formula; case; theory; remark; result
bare Ru(0001); "reaction [C5H14NSi]* + HfCp(OMe)3 → OMe* + [C5H14NSi]Hf(C5H5)(OMe)2* (HfCp(OMe)3 = (cyclopentadienyl)trimethoxohafnium) at a full inhibitor layer of (dimethylamino)trimethylsilane (bound by SiMe3(NMe2) → SiC5H14N* + ½ H2; 1.9 per nm²), 1.57 nm² cell"; r2SCAN+rVV10; not checked against measurements; ΔE_rxn (separated reactants → adsorbed products) 0.65 eV
Mo(110) surface reaction step MoCl₅(s) + SiH₃(s) → MoCl₄(s) + SiH₃Cl(s), with (s) denoting an adsorbed surface species; -; optB88-vdW//rev-vdW-DF2; this method puts whole depositions too far uphill; reaction energy for separately adsorbed reactants and products -0.41 eV